Computed values

With rev-vdW-DF2, we obtain for H₂O* on O-precovered Rh(211), 7.5 O nm⁻² (1.07 nm² cell) a smallest bond length between O of the adsorbate and Rh of the surface of 2.25 Å and a r(O–H) within the adsorbate of 0.98 Å.